compound & space group & system & functional & remark & result \\
\hline
Hf$_{2}$ZrTi$_{3}$H$_{6}$ & #6 & - & DFT-PBE & - & DOS near E$_{F}$ (about ±0.4 eV) 0.596 states/eV per atom \\
Co$_{2}$Ni$_{3}$Si$_{10}$ & #166 & (0001) in-plane biaxial strain of +1.6% & DFT-PBEsol & - & DOS near E$_{F}$ (about ±0.4 eV) 0.238 states/eV per atom; E$_{strained}$ − E$_{unstrained}$ 6.591 meV atom⁻¹; average in-plane stress (tensile positive) 5.066 GPa \\
ScB$_{5}$N$_{6}$ & #187 & - & optB88-vdW & - & DOS near E$_{F}$ (about ±0.4 eV) 0.116 states/eV per atom \\
ZrMn2 & P63/mmc & on the lattice of TiMn2 & DFT-PBEsol & - & DOS near E$_{F}$ (about ±0.4 eV) 1.254 states/eV per atom \\
CoNi$_{3}$Si$_{4}$ & #26 & (001)-plane biaxial strain: +2.4%, cell clamped out of plane & DFT-PBEsol & - & DOS near E$_{F}$ (about ±0.4 eV) 0.318 states/eV per atom; E$_{strained}$ − E$_{unstrained}$ 16.51 meV atom⁻¹; average in-plane stress (tensile positive) 8.778 GPa \\
Ti$_{5}$S$_{8}$ & #12 & (001)-plane biaxial strain: +2.4%, cell clamped out of plane & revPBE & - & DOS near E$_{F}$ (about ±0.4 eV) 0.641 states/eV per atom \\
Y$_{3}$Ni$_{6}$Si$_{2}$ & #229 & +2.4% strain applied along the [111] axis & DFT-PBE & doubtful: the average over energy may be far from the value at the Fermi level itself, and can even change the other way & DOS near E$_{F}$ (about ±0.4 eV) 0.771 states/eV per atom \\
W2Zr2Se7Te & P3m1 & - & rev-vdW-DF2 & - & DOS near E$_{F}$ (about ±0.4 eV) 0.316 states/eV per atom \\
palladium disulfide & #205 & constrained to the PdSe$_{2}$ lattice & DFT-PBEsol & - & DOS near E$_{F}$ (about ±0.4 eV) 0.602 states/eV per atom \\
Sn5Ge7 & P3 & +3.6% shear strain between [0001] and [11-20] & PW91 & - & DOS near E$_{F}$ (about ±0.4 eV) 0.107 states/eV per atom \\
V$_{4}$CP$_{2}$ & #189 & -3% strain applied along the [11-20] axis & DFT-PBE & - & DOS near E$_{F}$ (about ±0.4 eV) 0.634 states/eV per atom; E$_{strained}$ − E$_{unstrained}$ 10.09 meV atom⁻¹; uniaxial normal stress (compression negative) -9.308 GPa \\
CuZnO$_{2}$ & #46 & - & revPBE & - & DOS near E$_{F}$ (about ±0.4 eV) 0.686 states/eV per atom; spin polarisation near the Fermi level -30.05 %; largest on-site spin moment 0.396 Bohr magnetons \\